Calculated properties

crystal	method	result
Σ7(0001) twist grain boundary in ruthenium	r²SCAN	grain-boundary energy γGB 1.18 J/m²; excess volume per unit grain boundary area 0.120 Å; specific resistance 0.615 fΩ m²
CF3COF-loss channel of F3Si–OCF2CF3	CCSD(T) (PySCF, basis: def2-TZVPD, threshold: 0.0001)	energy of reaction -0.152 eV
B hopping along Si⁰-Si¹⁺-O at a Si(001)/SiO2 interface, model B (entry 66: Si-Si 2.44 Å, Si-O-Si 167°) with charge +1	HSE06 (VASP, on a learned potential's structure, mesh: 2)	Em 1.00 eV
P for Si in plane 2 (site 1, with 3 Ge and 1 Si as neighbours) at a contact of amorphous Ni0.50(Si,Ge)0.50 on Si0.5Ge0.5, sample 4	r²SCAN	dopant-induced volume change -1.35 Å3; energy change remaining after removal of the dopant 0.0048 eV; size of the volume change retained after the dopant is taken out 0.61 Å3